{"formula": "SiH2I2 on a-Al2O3 with 7.2 F per nm²", "case": "undissociated, 0.90 molecules/nm²", "xc": "r2SCAN+rVV10", "remark": "not checked against measurements; one small patch, and a learned potential made the glass; the surface is metastable, as it has a lower form", "adsorption energy (negative if bound) [eV]": -0.83}
{"formula": "SF6 adsorbed on Cl-terminated Si(111), with one Cl on each top Si atom", "case": "undissociated, 0.87 molecules/nm²", "xc": "r2SCAN+rVV10", "remark": "not checked against measurements", "adsorption energy (negative if bound) [eV]": -0.19}
{"formula": "BCl3-adsorbed hydroxylated m-ZrO2 (001) surface, 7.5 bridging OH groups/nm²", "case": "undissociated, 0.93 molecules/nm²", "xc": "ωB97M-V//r2SCAN+rVV10", "remark": "not checked against measurements", "adsorption energy (negative if bound) [eV]": -2.08}
{"formula": "SiH3N(CH3)2 surface species on the silicon termination of C54-TiSi2(111) with CH3CH(CH3)O preadsorbed at an areal density of 4.4 nm⁻²", "case": "supercell area of 1.36 nm²", "xc": "rev-vdW-DF2", "remark": "this method missed its lab check on clean surfaces; the surface itself rearranges; the layer rearranges into a lower form than its reference; an adsorbed state may be short-lived; it may split as it lands; the search may have missed a lower arrangement of the layer", "adsorption energy (negative if bound) [eV]": -0.33}
{"formula": "Ni(iPr-amd)2 adsorbed on Ni/Si-terminated NiSi(111) precovered with 3.9 I per nm²", "case": "1.54 nm² cell, iPr-amd: N,N'-diisopropylacetamidinate", "xc": "r2SCAN+rVV10//rev-vdW-DF2", "remark": "the same calculation in rev-vdW-DF2 missed its lab check on clean surfaces", "adsorption energy (negative if bound) [eV]": -1.57}
{"formula": "Ge(100)-(2×1) with one SH and one H on each dimer (SH all on the same side of the row) and adsorbed CH4", "case": "undissociated, 0.78 molecules/nm²", "xc": "HSE06-D3//r2SCAN+rVV10", "remark": "not checked against measurements", "adsorption energy (negative if bound) [eV]": -0.17}
{"formula": "atomic I adsorbed on Si-terminated tetragonal WSi2(112) precovered with 14.5 F per nm²", "case": "1.24 nm² cell", "xc": "optB88-vdW//rev-vdW-DF2", "remark": "the same calculation in rev-vdW-DF2 missed its lab check on clean surfaces; the surface itself rearranges; the layer rearranges into a higher form than its reference, and a lower one may exist; an adsorbed state may be short-lived; the layer has a lower arrangement that the search missed; may include a further rebuilding of the surface", "adsorption energy (negative if bound) [eV]": -1.85, "change in adsorption energy from the clean surface (positive if weaker) [eV]": 0.91}
{"formula": "O2 on H-terminated GaN(0001) with 0.75 ML H relative to the top-layer Ga atoms", "case": "undissociated, 0.95 molecules/nm²", "xc": "HSE06-D3//r2SCAN+rVV10", "remark": "not checked against measurements; the slab has an unscreened polarization field; at best metastable, as a reacted form is lower in r2SCAN+rVV10", "adsorption energy (negative if bound) [eV]": -0.23}
{"formula": "Si2Cl6 adsorbed on the CH3-precovered Si-terminated NbSi2(10-12) surface (6.5 CH3/nm²)", "case": "supercell area of 1.53 nm²", "xc": "RPBE//rev-vdW-DF2", "remark": "the same calculation in rev-vdW-DF2 missed its lab check on clean surfaces; the surface itself rearranges; may include a further rebuilding of the surface", "adsorption energy (negative if bound) [eV]": 0.36, "change in adsorption energy from the clean surface (positive if weaker) [eV]": -0.07}
{"formula": "CHF3 adsorbed on the clean La2O3(0001) surface of the hexagonal phase", "case": "undissociated, 0.83 molecules/nm²", "xc": "rev-vdW-DF2//r2SCAN+rVV10", "remark": "not checked against measurements", "adsorption energy (negative if bound) [eV]": -0.27}
{"formula": "N2 adsorbed on bare Ni(111)", "case": "coverage 1.20 per nm², intact", "xc": "RPBE", "remark": "the same calculation in r2SCAN+rVV10 missed its lab check", "adsorption energy (negative if bound) [eV]": -0.14}
{"formula": "H2 adsorbed on NH-precovered Ru(0001) with 9.8 NH per nm²", "case": "supercell area of 1.02 nm²", "xc": "RPBE//rev-vdW-DF2", "remark": "the same calculation in rev-vdW-DF2 missed its lab check on clean surfaces", "adsorption energy (negative if bound) [eV]": 0.02}
{"formula": "MoO2Br2 adsorbed on Si-terminated Mo3Si(110) precovered with 5.9 I per nm²", "case": "1.35 nm² cell", "xc": "r2SCAN+rVV10//rev-vdW-DF2", "remark": "the same calculation in rev-vdW-DF2 missed its lab check on clean surfaces; the layer rearranges into a higher form than its reference, and a lower one may exist", "adsorption energy (negative if bound) [eV]": -0.90}
{"formula": "Al(CH3)3 on NiAl(110) with mixed Al/Ni termination and a Me-amd precoverage of 3.0 per nm²", "case": "1.64 nm² cell, Me-amd: N,N'-dimethylacetamidinate", "xc": "rev-vdW-DF2", "remark": "this method missed its lab check on clean surfaces", "adsorption energy (negative if bound) [eV]": -0.44}
{"formula": "AlMe2(OiPr) adsorbed on 4H-SiC(0001), with one H on each top Si atom", "case": "undissociated, 1.02 molecules/nm²", "xc": "HSE06-D3//r2SCAN+rVV10", "remark": "not checked against measurements; counts from the monomer, though the vapour can be largely dimers", "adsorption energy (negative if bound) [eV]": -0.66}
{"formula": "HBr on the hydroxylated MgO(111) surface (bridging OH, 13.1 per nm²)", "case": "undissociated, 1.09 molecules/nm²", "xc": "rev-vdW-DF2//r2SCAN+rVV10", "remark": "not checked against measurements; at best metastable, as a reacted form is lower in r2SCAN+rVV10", "adsorption energy (negative if bound) [eV]": -0.17}
{"formula": "CH3CH2CH3 adsorbed on Al-terminated D023-ZrAl3(110)", "xc": "RPBE//rev-vdW-DF2", "remark": "the same calculation in rev-vdW-DF2 missed its lab check", "adsorption energy (negative if bound) [eV]": 0.12, "formation energy (against CH4(g) and H2(g)) [eV]": 1.72}
{"formula": "hexafluoroacetylacetone (enol) adsorbed on fluorinated bixbyite In2O3(111), with 3.4 bridging F per nm²", "case": "undissociated, 0.56 molecules/nm²", "xc": "ωB97M-V//r2SCAN+rVV10", "remark": "not checked against measurements; at best metastable, as a reacted form is lower in r2SCAN+rVV10; a bond of the surface opens", "adsorption energy (negative if bound) [eV]": -1.65}
{"formula": "NO on the Hf/N-terminated (100) surface of HfN", "xc": "rev-vdW-DF2", "remark": "this method missed its lab check", "adsorption energy (negative if bound) [eV]": -2.98, "formation energy (against NH3(g), H2O(g) and H2(g)) [eV]": 1.24}
{"formula": "CoCp2 adsorbed on bare RuAl(110)", "case": "undissociated, 1.00 molecules/nm²", "xc": "rev-vdW-DF2", "remark": "the same calculation in r2SCAN+rVV10 missed its lab check; partly dissociated, with a bond stretched by over 18%; at best metastable, as a reacted form is lower in r2SCAN+rVV10", "adsorption energy (negative if bound) [eV]": -2.52}
{"formula": "RhF6 adsorbed on C2H5-precovered Rh(111) with 5.0 C2H5 per nm²", "case": "supercell area of 1.01 nm²", "xc": "r2SCAN+rVV10//rev-vdW-DF2", "remark": "the same calculation in rev-vdW-DF2 missed its lab check on clean surfaces; the energy of spin polarization is rev-vdW-DF2's; the slab's lower magnetic state isn't used", "adsorption energy (negative if bound) [eV]": -5.60, "change in adsorption energy from the clean surface (positive if weaker) [eV]": -0.87}
{"formula": "CF3CHCHC(CF3)O adsorbed on Al/Cu-terminated θ-CuAl2(101)", "xc": "optB88-vdW//rev-vdW-DF2", "remark": "the same calculation in rev-vdW-DF2 missed its lab check; the surface itself rearranges", "adsorption energy (negative if bound) [eV]": -2.42, "formation energy (against H2O(g), CH4(g), HF(g) and H2(g)) [eV]": 6.96}
{"formula": "adsorbed Si2Cl6 on fluorinated bixbyite-phase Y2O3(111) with a bridging F density of 3.1 nm⁻²", "case": "undissociated, 0.52 molecules/nm²", "xc": "RPBE-D3//r2SCAN+rVV10", "remark": "not checked against measurements; at best metastable, as a reacted form is lower in r2SCAN+rVV10", "adsorption energy (negative if bound) [eV]": -1.53}
{"formula": "adsorbed SiH3Cl on the Si-terminated tetragonal-phase MoSi2(112) slab with a preadsorbed N(CH3)2 coverage of 4.0 nm⁻²", "case": "supercell area of 1.24 nm²", "xc": "rev-vdW-DF2", "remark": "this method missed its lab check on clean surfaces", "adsorption energy (negative if bound) [eV]": -0.31, "change in adsorption energy from the clean surface (positive if weaker) [eV]": 0.03}